Calculated properties

1. CaPt2ZnSi in P4/nmm, neutral platinum antisite on the silicon site, pure-element reservoirs, 30-atom supercell: r2SCAN meta-GGA E_form 1.2 eV
2. Ga2BN3 in Imm2, neutral Ga-on-B antisite, 30-atom cell, from the pure elements: DFT-LDA (remark: doubtful: it includes the strain energy of another functional's geometry) E_form 1.2 eV